First-principles data

Within DFT (r2SCAN), anatase-type ZrO2 is found to have a mean Bader charge (Zr) of 2.69 e and a mean Bader charge (O) of -1.35 e. Ba4Pb2Zn4B14O31 (P1, no. 1) was studied in DFT (r2SCAN), where its mean Bader charge (Ba) equals 1.69 e, its mean Bader charge (Pb) equals 1.39 e, its mean Bader charge (Zn) equals 1.34 e, its mean Bader charge (B) equals 2.42 e and its mean Bader charge (O) equals -1.57 e. Ti4Ni4Ge7 (I4/mmm) was studied in DFT (r2SCAN), where its mean Bader charge (Ti) equals 1.29 e, its mean Bader charge (Ni) equals -0.29 e and its mean Bader charge (Ge) equals -0.57 e. K4Si(P2S6)2 (C2/c) was studied in r2SCAN+rVV10, where its mean Bader charge (K) equals 0.85 e, its mean Bader charge (Si) equals 2.65 e, its mean Bader charge (P) equals 1.47 e and its mean Bader charge (S) equals -0.99 e. RbDyZnTe3 (Cmcm, no. 63) was studied in r2SCAN+rVV10, where its mean Bader charge (Rb) equals 0.80 e, its mean Bader charge (Dy) equals 1.79 e, its mean Bader charge (Zn) equals 0.52 e and its mean Bader charge (Te) equals -1.04 e. Fr2Zn3I8 (Cm, no. 8) was studied in r2SCAN+rVV10, where its mean Bader charge (Fr) equals 0.85 e, its mean Bader charge (Zn) equals 0.79 e and its mean Bader charge (I) equals -0.51 e. Ru2RhPt6 (C2/m, no. 12) was studied in DFT (r2SCAN), where its mean Bader charge (Ru) equals 0.35 e, its mean Bader charge (Rh) equals 0.10 e and its mean Bader charge (Pt) equals -0.13 e. C10H8Cl2N2O3S2Sb2 (P-1, no. 2) was studied in r2SCAN+rVV10, where its mean Bader charge (N) equals -0.74 e, its mean Bader charge (H) equals 0.13 e, its mean Bader charge (Sb) equals 1.74 e, its mean Bader charge (C) equals 0.14 e, its mean Bader charge (O) equals -0.89 e and its mean Bader charge (S) equals -0.19 e. Within DFT (r2SCAN), Ta3Mo4Cr (P4/mmm, no. 123) is found to have a mean Bader charge (Ta) of 0.57 e, a mean Bader charge (Mo) of -0.47 e and a mean Bader charge (Cr) of 0.19 e. YPtAu2 (Cmcm) was studied in DFT (r2SCAN), where its mean Bader charge (Y) equals 1.90 e, its mean Bader charge (Pt) equals -0.75 e and its mean Bader charge (Au) equals -0.57 e. BaAs2O6 (P-31m) was studied in DFT (r2SCAN), where its mean Bader charge (Ba) equals 1.71 e, its mean Bader charge (As) equals 2.86 e and its mean Bader charge (O) equals -1.24 e. Within DFT (r2SCAN), half-Heusler HfNiSn (F-43m) is found to have a mean Bader charge (Hf) of 1.60 e, a mean Bader charge (Ni) of -1.21 e and a mean Bader charge (Sn) of -0.39 e. BaPt2Ga4 (Immm, no. 71) was studied in DFT (r2SCAN), where its mean Bader charge (Ba) equals 1.21 e, its mean Bader charge (Pt) equals -1.18 e and its mean Bader charge (Ga) equals 0.28 e. Within DFT (r2SCAN), ErMnSi (Pnma) is found to have a mean Bader charge (Er) of 1.47 e, a mean Bader charge (Mn) of 0.14 e and a mean Bader charge (Si) of -1.62 e. Ba2ZnBiSb (P2_1/m, no. 11) was studied in r2SCAN+rVV10, where its mean Bader charge (Ba) equals 1.28 e, its mean Bader charge (Zn) equals 0.08 e, its mean Bader charge (Bi) equals -1.13 e and its mean Bader charge (Sb) equals -1.52 e. Within r2SCAN+rVV10, gamma-In2Se3 (P61) is found to have a mean Bader charge (In) of 1.15 e and a mean Bader charge (Se) of -0.77 e. BaPt2Zn3 (C2/m, no. 12) was studied in DFT (r2SCAN), where its mean Bader charge (Ba) equals 1.30 e, its mean Bader charge (Pt) equals -1.19 e and its mean Bader charge (Zn) equals 0.36 e. TiCoIrSn (F-43m, no. 216) was studied in DFT (r2SCAN), where its mean Bader charge (Ti) equals 1.47 e, its mean Bader charge (Co) equals -0.13 e, its mean Bader charge (Ir) equals -1.77 e and its mean Bader charge (Sn) equals 0.43 e. Within DFT (r2SCAN), Li2AgPO4 (I-42m) is found to have a mean Bader charge (Li) of 0.90 e, a mean Bader charge (Ag) of 0.65 e, a mean Bader charge (P) of 3.85 e and a mean Bader charge (O) of -1.58 e. HfTa2Fe3 (P4/mmm, no. 123) was studied in DFT (r2SCAN), where its mean Bader charge (Hf) equals 1.25 e, its mean Bader charge (Ta) equals 0.82 e and its mean Bader charge (Fe) equals -0.96 e. Fr2LiGdAt6 (Fm-3m) was studied in r2SCAN+rVV10, where its mean Bader charge (Fr) equals 0.83 e, its mean Bader charge (Li) equals 0.90 e, its mean Bader charge (Gd) equals 1.78 e and its mean Bader charge (At) equals -0.73 e. Ba2InIrO6 (Fm-3m) was studied in DFT (r2SCAN), where its mean Bader charge (Ba) equals 1.59 e, its mean Bader charge (In) equals 2.03 e, its mean Bader charge (Ir) equals 2.03 e and its mean Bader charge (O) equals -1.21 e. Within r2SCAN+rVV10, BaIn6Bi2 (P4/mmm, no. 123) is found to have a mean Bader charge (Ba) of 1.26 e, a mean Bader charge (In) of 0.05 e and a mean Bader charge (Bi) of -0.78 e. Within r2SCAN+rVV10, LaMg2Bi3 (Pmc2_1, no. 26) is found to have a mean Bader charge (La) of 1.45 e, a mean Bader charge (Mg) of 1.50 e and a mean Bader charge (Bi) of -1.49 e. Within DFT (r2SCAN), EuNi5As3 (Cmcm, no. 63) is found to have a mean Bader charge (Eu) of 1.39 e, a mean Bader charge (Ni) of 0.03 e and a mean Bader charge (As) of -0.51 e. Y2Ta4Zn3N3 (C2/c, no. 15) was studied in DFT (r2SCAN), where its mean Bader charge (Y) equals 1.65 e, its mean Bader charge (Ta) equals 1.16 e, its mean Bader charge (Zn) equals -0.80 e and its mean Bader charge (N) equals -1.85 e. Within DFT (r2SCAN), Y2Pd4GaAl3 (P-4m2, no. 115) is found to have a mean Bader charge (Y) of 1.78 e, a mean Bader charge (Pd) of -2.05 e, a mean Bader charge (Ga) of 0.06 e and a mean Bader charge (Al) of 1.52 e. CsCuNpTe3 (Cmcm, no. 63) was studied in r2SCAN+rVV10, where its mean Bader charge (Cs) equals 0.77 e, its mean Bader charge (Cu) equals 0.18 e, its mean Bader charge (Np) equals 1.69 e and its mean Bader charge (Te) equals -0.88 e. Within DFT (r2SCAN), Tb2OSeF2 (P63/m) is found to have a mean Bader charge (Tb) of 2.18 e, a mean Bader charge (O) of -1.39 e, a mean Bader charge (Se) of -1.32 e and a mean Bader charge (F) of -0.82 e. TaNiRuZn (F-43m) was studied in DFT (r2SCAN), where its mean Bader charge (Ta) equals 1.30 e, its mean Bader charge (Ni) equals -0.46 e, its mean Bader charge (Ru) equals -1.03 e and its mean Bader charge (Zn) equals 0.19 e. LaAu2Sn3 (C2/m, no. 12) was studied in DFT (r2SCAN), where its mean Bader charge (La) equals 1.51 e, its mean Bader charge (Au) equals -1.06 e and its mean Bader charge (Sn) equals 0.20 e. Within DFT (r2SCAN), Fr2TlNbO4 (I-4, no. 82) is found to have a mean Bader charge (Fr) of 0.86 e, a mean Bader charge (Tl) of 0.73 e, a mean Bader charge (Nb) of 2.61 e and a mean Bader charge (O) of -1.26 e.